Within WC, AlGaInP3 (space group P3m1, #156) (remark: doubtful: it includes the strain energy of another functional's geometry) is found to have a formation energy of -0.4 eV per atom.
Within optPBE-vdW, CaFe7O12 (space group Im-3, #204) (remark: not the ground state) is found to have a formation energy of -1.6 eV per atom.
Br6PdSe2 (space group P-1, #2) was studied in optB88-vdW, where its formation energy equals -0.5 eV per atom.
Al2CoFeIr2Zr2 (space group P-4m2, #115) was studied in PBEsol, where its formation energy equals -0.7 eV per atom.
Ag2CdSnSe2Te2 (space group Ama2) was studied in r2SCAN, where its formation energy equals -0.3 eV per atom.
Mo5Pt2Rh (space group P3m1, #156) was studied in MACE-MPA-0 (machine-learned potential), where its formation energy equals 0.0 eV per atom.
Within LDA, RuSe4 (space group C2/m) is found to have a formation energy of -0.2 eV per atom.
Within HSE06, Cl6InNa3 (space group R3, #146) is found to have a formation energy of -1.7 eV per atom.